DFT results

1. dried amorphous SiO2, with strained, exposed Si and 1.4 free OH per nm², reaction O-H* + PCl3 → O-PCl2* + HCl, 1.45 nm² cell, gas at 10 Pa: transition-state theory on r²SCAN+rVV10 (remark: this method missed its lab check on sticking probabilities; one patch of a glass that a learned potential made; the slab has a lower form; with estimated vibrations) log10 of the frequency factor for reaction of the adsorbed molecule in s⁻¹ at 250 °C 11.4, log10 of the first-order rate constant for reaction of the adsorbed species, in s⁻¹, at 250 °C -1.8
2. interfacial Cu in the Mo(110)/Si$_{3}$N$_{4}$(0001) coincidence interface (beta polymorph of Si$_{3}$N$_{4}$), most stable interstitial site, one solute atom per 1.05 nm², matched at 15:2 surface cells, rotated by 19.5°, Si3N4 strained by 3.6% and 1.5%: r2SCAN (remark: not checked against measurements; an idealized interface, with no sites tried inside the Si3N4) E$_{seg}$ relative to a substitutional site in bulk Mo (negative if bound) -0.43 eV
3. gas-phase reaction Ru(mmp)3 → Ru(mmp)2 + mmp, mmp: 1-methoxy-2-methyl-2-propoxo: a collision-limit estimate on ωB97M-V//PBE0-D3(BJ) (remark: not checked against measurements) log10 of an upper bound on the high-pressure rate constant in s⁻¹ at 200 °C -11.1, log10 of an upper bound on the high-pressure rate constant in s⁻¹ at 300 °C -5.4, log10 of an upper bound on the high-pressure rate constant in s⁻¹ at 400 °C -1.4
4. bare Ru(0001), methoxo(methyl)bis(methylcyclopentadienyl)hafnium adsorbed on a full inhibitor layer of butanethiol (bound by BuSH → C4H9S* + ½ H2; 5.7 per nm²), less one molecule per cell,, 1.57 nm² cell, gas at 10 Pa: transition-state theory on optB88-vdW//r²SCAN+rVV10 (remark: not checked against measurements; with estimated vibrations) log10 θ$_{eq}$ of the intact molecule at 250 °C, neglecting reactions -6.1
5. amorphous In-Ga-Zn oxide (In:Ga:Zn = 5:1:3), In atom (neighbours O at 2.11, 2.12, 2.12, 2.14 and 2.15 Å; nearest metal Ga at 3.04 Å; 4.42 Å from the defect) at an O vacancy (charge +1; the missing O was bonded to 3 In and 1 Zn; nearest metals Zn at 1.9 Å, In at 2.1 Å, In at 2.2 Å, In at 2.8 Å and Zn at 3.0 Å): HSE06 on r²SCAN geometries (remark: not checked against measurements; a learned potential made the glass; it may ionize in a larger cell; this method's Ga and In couplings were 30 to 70% too small in two measured radicals; the isotropic part lacks core polarization; this form is never the stable one in HSE06) isotropic hyperfine constant A$_{iso}$ of ¹¹⁵In 200 MHz, weakest principal hyperfine coupling to the indium-115 nucleus 195 MHz, principal hyperfine parameter A$_{ii}$ of ¹¹⁵In (second largest in magnitude) 196 MHz, A$_{max}$(¹¹⁵In) (hyperfine principal value of largest magnitude) 210 MHz
6. a-InGaZnO$_{4}$ model prepared by cooling at 270 K/ps, Ga atom (bonded to 4 O at 1.82 to 1.88 Å), defect-free, quenched sample 8: LAK on r²SCAN geometries (remark: such values missed their lab check; a learned potential made the glass) C_Q(⁷¹Ga) 14.2 MHz
7. HfF$_{4}$(100) facet, reaction HfI* + 3 F* → Hf vacancy + HfF3I(g) at a top Hf atom (originally bonded to 6 F), 1.52 nm² cell: rev-vdW-DF2//r²SCAN+rVV10 (remark: not checked against measurements) desorption energy (E$_{des}$) of the etch product 2.63 eV
8. wurtzite GaN co-doped with Zn (16.7% of cation sites) and Ta (8.33% of cation sites), stress-free, one quasi-random Ga36Zn8Ta4N48 cell, single domain: HSE06 (remark: not checked against measurements) elastic constant C$_{11}$ 321 GPa, elastic constant C$_{12}$ 129 GPa, elastic constant C$_{13}$ 101 GPa, elastic constant C$_{33}$ 337 GPa, elastic constant C$_{44}$ 86 GPa